| compound | symmetry | method | remark | ω_max(Γ) [cm^-1] |
|---|---|---|---|---|
| InBPSb | P3m1, #156 | PET-MAD-S 1.6 (machine-learned potential) | without LO-TO splitting | 662 |